Calculated properties

Compound & Symmetry & Theory & Remark & Highest-frequency Γ mode without LO–TO splitting [cm^-1] \\
\hline
orthorhombic HfZrTiN$_{3}$ & Imm2 & PET-OMat-S (machine-learned potential) & without LO-TO splitting & 554 \\
rhombohedral Ga$_{2}$Al$_{3}$As$_{3}$Sb$_{2}$ & R3m & PBEsol & without LO-TO splitting & 361 \\